Within DFT-r2SCAN, neutral He in an interstitial position in Ba$_5$Ag$_3$ (No. 69) (calculated in a cell of 32 atoms) is found to have a density of states N(E) averaged over approximately E$_F$ ± 0.4 eV of 0.958 states/eV per atom. A Pd-on-Ni substitution in NiAl$_3$ (No. 62) (1 out of 8) was studied in DFT-HSE06, where its density of states N(E) averaged over approximately E$_F$ ± 0.4 eV equals 0.235 states/eV per atom. Within DFT-r2SCAN, a neutral Hf vacancy defect in ordered Hf$_{0.5}$Zr$_{0.5}$NbN$_2$ (No. 187) (calculated in a cell of 32 atoms) is found to have a mean outward displacement of first-shell atoms from the defect site of 0.067 Å and a maximum change in position of a host atom of 0.072 Å. ordered SnGeSe$_{1.75}$S$_{1.25}$ (No. 1) was studied in DFT (LDA) (remark: doubtful: it includes the strain energy of another functional's geometry), where its excess enthalpy over a mechanical mixture of P21/c SnGeSe$_3$ and P21/c SnGeS$_3$ equals 20.99 meV/atom. A neutral Ge vacancy defect in NaGeP (No. 156) (supercell size: 72 atoms, reference: pure elements) was studied in AM05 (remark: doubtful: it includes the strain energy of another functional's geometry), where its formation enthalpy equals 2.5 eV. Within DFT-PBEsol, a neutral Sn vacancy defect (site 5 of 5) in Sn$_5$C$_3$Ge$_2$ (No. 156) (supercell size: 30 atoms, reference: pure elements) is found to have a formation enthalpy of -0.5 eV. Tl$_5$BiSe$_4$(010) (No. 12) (4.3-Å-thick slab) was studied in DFT-HSE06, where its VBM depth below vacuum equals 4.6 eV. Within DFT-r2SCAN, a neutral F vacancy in SrZnSbF (P4/nmm) (32-atom cell, from the pure elements) is found to have a formation enthalpy of 6.6 eV.